First-principles data

We ran MS1 on B-type yttrium oxide (at a pressure of 20 GPa) and found that its direction-averaged hole mass m_h (harmonic mean) is 2.115 m₀. When CdMg2O6Sn3 in Cm is calculated with r²SCAN, the direction-averaged hole mass m_h (harmonic mean) is 0.836 m₀. When AgCd2SbSe4 in Cm is calculated with GGA-PBEsol, the direction-averaged hole mass m_h (harmonic mean) is 1.131 m₀. When α-cadmium diphosphide (at a pressure of 3 GPa) is calculated with vdW-DF-cx, the direction-averaged hole mass m_h (harmonic mean) is 0.520 m₀. When K2CdGeO4 in I-4 is calculated with LDA (remark: doubtful), the direction-averaged hole mass m_h (harmonic mean) is 5.174 m₀. When Ag2CdS2Se2Si in C2 is calculated with PBEsol+D3(BJ), the direction-averaged hole mass m_h (harmonic mean) is 0.987 m₀. We ran r²SCAN on AlBIn5N7 in R3m and found that its direction-averaged hole mass m_h (harmonic mean) is 0.747 m₀. When Mg3Hg5S8 in R3m is calculated with r²SCAN, the direction-averaged hole mass m_h (harmonic mean) is 0.376 m₀. We ran LDA on C16H2Br2F10N4 in P-1 (at a pressure of 6 GPa) and found that its direction-averaged hole mass m_h (harmonic mean) is 1.938 m₀. We ran r²SCAN on HfMnIrSn in F-43m and found that its direction-averaged hole mass m_h (harmonic mean) is 0.284 m₀, its G_H is 112.3 GPa, its E_Hill is 286.1 GPa, its elastic stiffness c11 is 348.1 GPa and its elastic stiffness c12 is 141.5 GPa. We ran r²SCAN+D3(BJ) on ordered K0.5Na0.5Zn0.5Cd0.5Sb0.5As0.5 in P3m1 and found that its direction-averaged hole mass m_h (harmonic mean) is 0.105 m₀. We ran SCAN on ordered LiTaSe0.5Te1.5 in P3m1 and found that its direction-averaged hole mass m_h (harmonic mean) is 0.789 m₀. We ran rVV10 on C16H15 in P-1 (remark: doubtful) and found that its direction-averaged hole mass m_h (harmonic mean) is 1.877 m₀. When ordered Ba0.5Ca0.5SnO3 in R32 is calculated with GGA-PBEsol, the direction-averaged hole mass m_h (harmonic mean) is 1.829 m₀. We ran r²SCAN on C5OsSe5 in C2/c and found that its direction-averaged hole mass m_h (harmonic mean) is 1.080 m₀. We ran GGA-PBEsol on Ba2MgN6Ge6O6 in R-3 and found that its direction-averaged hole mass m_h (harmonic mean) is 2.035 m₀.